Simulation summary

- clean monoclinic HfO2(001) slab, C atom (bonded to 3 H and In, and to Hf of the surface) of intact adsorbed InMe3, 0.95 nm⁻² coverage: PBEsol ΔSCF on r²SCAN+rVV10 geometries (remark: its lab check passed, but had no case like this; the surface is metastable, as it has a lower form) BE(C 1s) relative to E_vac of the surface prior to adsorption (single-line experimental calibration) 289.00 eV
- NbSi2 (P6222), germanium substituting for silicon: r²SCAN Bader charge on Ge -0.50 e, atomic magnetic moment of germanium 0 μB, Ω_rel 2.3 Å3, d_min(Ge-Si) 2.60 angstrom, d_min(Ge-Nb) 2.63 angstrom
- amorphous In-Ga-Zn oxide (In:Ga:Zn = 1:3:2), O atom (of a hydroxyl; neighbours Ga at 1.95 Å (which has 4 O), Zn at 2.00 Å (5 O), Zn at 2.22 Å (4 O); H at 1.003 Å; 1.0 Å from the defect) at interstitial H (charge +1; as a hydroxyl; nearest metals Ga at 2.3 Å, Zn at 2.4 Å, Zn at 2.5 Å, Zn at 2.7 Å and Ga at 2.9 Å): r²SCAN ΔSCF (remark: a learned potential made the glass; includes a lasting rearrangement of the glass; without the cell's charged background, about 0.2 eV higher per unit of positive charge) O 1s core-level binding energy shift relative to the O average in the defect-free film 1.69 eV
- amorphous gallium-zinc oxide (1:5 Ga:Zn), Zn atom (neighbours O at 1.89 and 1.97 Å; H at 1.58 Å; nearest metal Zn at 3.16 Å; 1.58 Å from the defect) at an O vacancy with one H 2.4 Å away (charge 0; as H on metal; the missing O was bonded to 1 Ga and 3 Zn; the metals nearest to the vacant site are Ga at 1.7 Å, Zn at 2.1 Å, Zn at 2.1 Å, Zn at 2.5 Å and Ga at 3.2 Å): HSE06 on r²SCAN geometries (remark: not checked against measurements; a learned potential made the glass; the isotropic part lacks core polarization; this form is never the stable one in HSE06) isotropic part of the ⁶⁷Zn hyperfine interaction -7.9 MHz, smallest-magnitude principal value of the ⁶⁷Zn hyperfine tensor -1.6 MHz, ⁶⁷Zn hyperfine coupling A_yy (intermediate-magnitude principal value) -10.6 MHz, ⁶⁷Zn hyperfine coupling A_zz (largest-magnitude principal value) -11.6 MHz
- Si–O bond cleavage in the low-k organosilicate cluster model Si(CH3)2(OH)–OSi(OH)3 by HF2⁻ with NH4⁺ in aqueous solution, associative mechanism, 3 additional explicit waters, preformed etchant complex at 1 mol/L: ωB97M-V/SMD//B3LYP-D4 (remark: this method missed its lab check) in vacuo electronic energy contribution to the free energy of activation at 25 °C -29.2 kJ/mol, solvation contribution to the Gibbs free energy of activation (implicit solvent, 25 °C) 20.4 kJ/mol, ZPE contribution to ΔG‡ at 25 °C 14.0 kJ/mol, thermal enthalpy term ΔH‡_therm of the Gibbs energy of activation at 25 °C -7.1 kJ/mol, −TΔ‡S (25 °C) 70.5 kJ/mol
- the gas-phase dissociation W(CO)5(CNMe)⁻ (in loosely held pieces) → W(CO)5⁻ + CNMe, CNMe: methyl isocyanide: ωB97M-V//ωB97X-D3(BJ) (remark: not checked against measurements) ΔE_diss(0 K) 0.34 eV
- AlN, iridium substituting for aluminum, charge -1, spin 3/2, about C3v symmetry, nucleus: N with 4 Al at 1.89 to 1.90 Å, 3.23 Å from the atom with the most spin: HSE06 nitrogen-14 hyperfine interaction tensor eigenvalue closest to zero 1.75 MHz, ¹⁴N principal hyperfine coupling constant (middle by magnitude) 1.75 MHz, principal ¹⁴N hyperfine coupling constant of largest magnitude 2.90 MHz, core contribution to A_iso(¹⁴N) -0.26 MHz
- formation of adsorbed Cp and SiI3 from adsorbed cyclo[CH(SiI3)CHCHCHCH] on silicon-terminated hexagonal MoSi2(10-11): rev-vdW-DF2 (remark: this method missed its lab check) intrinsic activation energy of the surface step, from the adsorbed reactant 1.17 eV, E_a,app (from the gas-phase reactant) -0.45 eV